DFT results

| compound | space group | theory | remark | conduction-band effective mass [m_e] |
|---|---|---|---|---|
| Ag4ClI3 | Pm-3m, No. 221 | DFT (r2SCAN) | - | 0.31 |
| AsBiK2Na4 | Pmm2, No. 25 | hybrid DFT (HSE06) | doubtful: the gap is so narrow that the bands may be inverted | 0.07 |
| F5KTi | Immm, No. 71 | DFT (r2SCAN) | doubtful | 4.13 |
| AsNaS2 | C2/c, No. 15 | AM05 | - | 0.36 |
| Al3GaInSb5 | Imm2, No. 44 | TM | - | 0.11 |
| Cd2SSe2TeZn2 | P1, No. 1 | DFT (PBEsol) | - | 0.08 |
| Cs4Pb3Sb4Sn | P3m1, No. 156 | DFT (PBEsol) | - | 0.21 |
| FeINaO6 | P312, No. 149 | SCAN | - | 2.59 |
| In4La3O12Y | Pm, No. 6 | DFT (PBEsol) | - | 0.44 |
| Ag3Au3F2H4 | Cm, No. 8 | DFT (PBEsol) | - | 0.22 |
| Be4S3Te | Pm, No. 6 | DFT (LDA) | - | 0.39 |
| HgPb3STe3 | R3m, No. 160 | DFT (LDA) | - | 0.39 |
| BiInO8V2 | I-4m2, No. 119 | LDA+U | - | 2.05 |
| As2MgO4 | C2/m, No. 12 | PBEsol+D3 | - | 0.73 |
| Be2C3 | Pnnm, No. 58 | GLLB-SC | - | 0.37 |
| AgAlS4Si | I-4, No. 82 | DFT (PBEsol) | - | 0.35 |
| LiN3 | R-3m, No. 166 | MS-PBEl | - | 1.90 |
| AgCuHfSe3 | Cmcm, No. 63 | r2SCAN-L | doubtful | 0.40 |
| Gd5ScTeO12 | P1 | HISS | - | 0.66 |
| GeLi2PbS2SeTe | Cm, No. 8 | DFT (PBEsol) | - | 0.31 |
| ZnGeN2 | R-3m | GLLB-SC | - | 0.35 |
| AsBe2Li2P | P4mm, No. 99 | HSEsol | - | 0.31 |
| Cd5In2S8 | I-4m2, No. 119 | DFT (r2SCAN) | - | 0.18 |
| BaCdO2 | R-3m, No. 166 | vdW-DF-cx | - | 0.26 |